Simulation summary

Compound  System  Theory  Remark  Result
amorphous In-Zn oxide (In:Zn = 1:3)  Zn atom (bonded to 4 O; to 5 O without the defect; 3.37 Å from the defect) at interstitial H (charge +1; as a hydroxyl; nearest metals Zn at 2.2 Å, Zn at 2.3 Å, In at 2.7 Å, In at 2.8 Å and Zn at 2.9 Å)  LAK on r2SCAN geometries  such values missed their lab check; a learned potential made the glass  ⁶⁷Zn quadrupolar coupling constant C_Q -28.4 MHz
amorphous 3:1:2 indium-gallium-zinc oxide  Zn atom (bonded to 4 O; 3.24 Å from the defect) at interstitial H (charge -1; as H on metal; nearest metals Ga at 1.6 Å, Zn at 2.1 Å, In at 3.1 Å, Zn at 3.2 Å and In at 3.3 Å)  LAK on r2SCAN geometries  such values missed their lab check; a learned potential made the glass; usually not the lowest form at this charge; includes a lasting rearrangement of the glass  ⁶⁷Zn quadrupolar coupling constant C_Q 25.6 MHz
amorphous InGaZnO₄ with a low mass density of 4.75 g cm⁻³  Zn atom (bonded to 4 O; 2.96 Å from the defect) at an O vacancy holding one H (charge -1; as H on metal; the missing O was bonded to 2 In and 1 Ga; nearest metals Ga at 1.7 Å, In at 2.6 Å, Ga at 3.2 Å, Zn at 3.3 Å and In at 3.5 Å)  DFT-r2SCAN  such values missed their lab check; a learned potential made the glass; it may ionize in a larger cell; metals trap two of the electrons, and in HSE06 such forms are almost never as stable as charge +1  ⁶⁷Zn quadrupolar coupling constant C_Q 15.7 MHz; EFG tensor asymmetry 0.56
amorphous In-Ga-Zn oxide (In:Ga:Zn = 2:2:1)  Zn atom (bonded to 4 O; 2.56 Å from the defect) at interstitial H (charge -1; as a hydroxyl; nearest metals Ga at 2.4 Å, Zn at 2.6 Å, Zn at 2.6 Å, In at 2.8 Å and Ga at 2.9 Å)  LAK on r2SCAN geometries  such values missed their lab check; a learned potential made the glass; it may ionize in a larger cell; metals trap two of the electrons, and in HSE06 such forms are almost never as stable as charge +1; the sign means little, as η is near 1  ⁶⁷Zn quadrupolar coupling constant C_Q 14.5 MHz
amorphous In-Ga-Zn oxide (In:Ga:Zn = 1:3:6)  Zn atom (bonded to 4 O at 1.93 to 2.24 Å), defect-free, quenched sample 1  DFT-r2SCAN  such values missed their lab check; a learned potential made the glass  ⁶⁷Zn quadrupolar coupling constant C_Q 36.3 MHz; EFG tensor asymmetry 0.34
amorphous 5:1:6 indium-gallium-zinc oxide  Zn atom (bonded to 3 O; to 4 O without the defect; 3.45 Å from the defect) at an O vacancy holding one H (charge +1; as H on metal; the missing O was bonded to 1 In, 1 Ga and 2 Zn; nearest metals Zn at 1.9 Å, In at 2.0 Å, Ga at 2.9 Å, Zn at 3.5 Å and Zn at 3.6 Å)  DFT-r2SCAN  such values missed their lab check; a learned potential made the glass; includes a lasting rearrangement of the glass  ⁶⁷Zn quadrupolar coupling constant C_Q 51.8 MHz; EFG tensor asymmetry 0.59
amorphous 5:1:3 indium-gallium-zinc oxide  Zn atom (bonded to 4 O at 1.94 to 2.11 Å), quenched sample no. 3, free of defects  DFT-r2SCAN  such values missed their lab check; a learned potential made the glass  ⁶⁷Zn quadrupolar coupling constant C_Q 14.6 MHz; EFG tensor asymmetry 0.77
amorphous 1:2:1 indium-gallium-zinc oxide  Zn atom (with a share of the trapped electrons; neighbours O at 1.94, 1.96 and 2.12 Å; nearest metal In at 2.57 Å; 2.65 Å from the defect) at interstitial H (charge -1; as a hydroxyl; nearest metals Ga at 2.5 Å, Ga at 2.6 Å, Zn at 2.6 Å, In at 2.8 Å and Ga at 2.8 Å)  HSE06 on r2SCAN geometries  such values missed their lab check; a learned potential made the glass; it may ionize in a larger cell; metals trap two of the electrons, and in HSE06 such forms are almost never as stable as charge +1; the sign means little, as η is near 1  ⁶⁷Zn quadrupolar coupling constant C_Q 14.6 MHz; EFG tensor asymmetry 0.98
amorphous 1:1:4 indium-gallium-zinc oxide  Zn atom (bonded to 4 O; 3.59 Å from the defect) at an O vacancy holding one H (charge +1; as H on metal; the missing O was bonded to 2 Ga and 1 Zn; nearest metals Zn at 1.9 Å, Ga at 1.9 Å, Ga at 1.9 Å, Ga at 3.2 Å and Ga at 3.4 Å)  LAK on r2SCAN geometries  such values missed their lab check; a learned potential made the glass  ⁶⁷Zn quadrupolar coupling constant C_Q -18.4 MHz
amorphous In-Zn-O with In:Zn = 1:2  Zn atom (bonded to 4 O; 3.48 Å from the defect) at an O vacancy holding one H (charge +1; as H on metal; the missing O was bonded to 2 In and 2 Zn; nearest metals Zn at 1.9 Å, In at 2.1 Å, In at 2.3 Å, Zn at 2.9 Å and Zn at 3.5 Å)  LAK on r2SCAN geometries  such values missed their lab check; a learned potential made the glass  ⁶⁷Zn quadrupolar coupling constant C_Q -11.8 MHz
amorphous 1:1:2 indium-gallium-zinc oxide  Zn atom (neighbours O at 1.83, 1.91 and 2.20 Å; H at 1.65 Å; nearest metal Ga at 2.74 Å; 1.65 Å from the defect) at an O vacancy holding one H (charge +1; as H on metal; the missing O was bonded to 1 In and 3 Zn; nearest metals Zn at 1.8 Å, In at 2.1 Å, Zn at 2.3 Å, Zn at 2.5 Å and Zn at 3.6 Å)  HSE06 on r2SCAN geometries  such values missed their lab check; a learned potential made the glass  ⁶⁷Zn quadrupolar coupling constant C_Q 34.2 MHz; EFG tensor asymmetry 0.80
amorphous 1:4:1 indium-gallium-zinc oxide  Zn atom (bonded to 4 O and 1 H; to 4 O without the defect; 1.71 Å from the defect) at interstitial H (charge -1; as H on metal; nearest metals Ga at 1.5 Å, Zn at 1.7 Å, Ga at 2.9 Å, Ga at 3.3 Å and Ga at 3.4 Å)  LAK on r2SCAN geometries  such values missed their lab check; a learned potential made the glass; usually not the lowest form at this charge  ⁶⁷Zn quadrupolar coupling constant C_Q 8.1 MHz
amorphous In-Zn-O with In:Zn = 2:1  Zn atom (bonded to 4 O; to 5 O without the defect; 3.62 Å from the defect) at interstitial H (charge -1; as H on metal; nearest metals Zn at 1.6 Å, In at 2.1 Å, In at 3.1 Å, In at 3.6 Å and Zn at 3.6 Å)  HSE06 on r2SCAN geometries  such values missed their lab check; a learned potential made the glass; usually not the lowest form at this charge  ⁶⁷Zn quadrupolar coupling constant C_Q 31.7 MHz
amorphous 3:1:1 indium-gallium-zinc oxide  Zn atom (bonded to 4 O; 2.83 Å from the defect) at an O vacancy holding two H (charge +2; as one H on metal and a hydroxyl; the missing O was bonded to 1 In and 3 Zn; nearest metals In at 2.0 Å, Zn at 2.1 Å, Zn at 2.3 Å, Zn at 2.8 Å and Zn at 3.1 Å)  LAK on r2SCAN geometries  such values missed their lab check; a learned potential made the glass  ⁶⁷Zn quadrupolar coupling constant C_Q 22.8 MHz
amorphous 4:2:3 indium-gallium-zinc oxide  Zn atom (bonded to 5 O; 3.08 Å from the defect) at an O vacancy holding one H (charge +1; as H on metal; the missing O was bonded to 3 In and 1 Zn; nearest metals In at 2.1 Å, In at 2.3 Å, Zn at 2.4 Å, In at 2.7 Å and Zn at 3.1 Å)  DFT-r2SCAN  such values missed their lab check; a learned potential made the glass; the sign means little, as η is near 1  ⁶⁷Zn quadrupolar coupling constant C_Q -11.9 MHz; EFG tensor asymmetry 0.94
amorphous In-Zn oxide (In:Zn = 1:1)  Zn atom (bonded to 4 O at 1.92 to 2.02 Å), defect-free, quenched sample 3  LAK on r2SCAN geometries  such values missed their lab check; a learned potential made the glass  ⁶⁷Zn quadrupolar coupling constant C_Q 22.7 MHz
amorphous 2:1:2 indium-gallium-zinc oxide  Zn atom (bonded to 4 O; 3.40 Å from the defect) at interstitial H (charge -1; as H on metal; nearest metals Zn at 1.7 Å, Zn at 1.7 Å, In at 2.7 Å, In at 3.2 Å and Zn at 3.4 Å)  DFT-r2SCAN  such values missed their lab check; a learned potential made the glass; usually not the lowest form at this charge  ⁶⁷Zn quadrupolar coupling constant C_Q 25.0 MHz; EFG tensor asymmetry 0.88
amorphous 3:2:1 indium-gallium-zinc oxide  Zn atom (bonded to 5 O; 3.61 Å from the defect) at an O vacancy holding one H (charge -1; as H on metal; the missing O was bonded to 3 In and 1 Ga; nearest metals Ga at 2.0 Å, In at 2.3 Å, In at 2.3 Å, In at 2.8 Å and Zn at 3.5 Å)  LAK on r2SCAN geometries  such values missed their lab check; a learned potential made the glass; it may ionize in a larger cell; metals trap two of the electrons, and in HSE06 such forms are almost never as stable as charge +1; includes a lasting rearrangement of the glass  ⁶⁷Zn quadrupolar coupling constant C_Q 29.7 MHz
amorphous Ga-Zn oxide (Ga:Zn = 1:5)  Zn atom (bonded to 4 O at 1.92 to 2.02 Å), defect-free, quenched sample 2  HSE06 on r2SCAN geometries  such values missed their lab check; a learned potential made the glass  ⁶⁷Zn quadrupolar coupling constant C_Q 14.9 MHz
amorphous 4:1:1 indium-gallium-zinc oxide  Zn atom (bonded to 4 O and 1 H; to 4 O without the defect; 2.24 Å from the defect) at interstitial H (charge -1; as H on metal; nearest metals In at 1.8 Å, In at 2.1 Å, Zn at 2.2 Å, Zn at 2.8 Å and Ga at 3.0 Å)  LAK on r2SCAN geometries  such values missed their lab check; a learned potential made the glass; the structure isn't a minimum in HSE06; usually not the lowest form at this charge; the sign means little, as η is near 1  ⁶⁷Zn quadrupolar coupling constant C_Q -26.1 MHz
amorphous Ga-Zn oxide (Ga:Zn = 1:1)  Zn atom (bonded to 5 O at 1.99 to 2.27 Å), defect-free, quenched sample 1  DFT-r2SCAN  such values missed their lab check; a learned potential made the glass  ⁶⁷Zn quadrupolar coupling constant C_Q 18.6 MHz; EFG tensor asymmetry 0.16
amorphous In-Zn-O with In:Zn = 1:5  Zn atom (bonded to 4 O at 1.93 to 2.01 Å) (the higher in coupling of 2 such), quenched sample no. 1, free of defects  DFT-r2SCAN  such values missed their lab check; a learned potential made the glass  ⁶⁷Zn quadrupolar coupling constant C_Q 25.0 MHz; EFG tensor asymmetry 0.38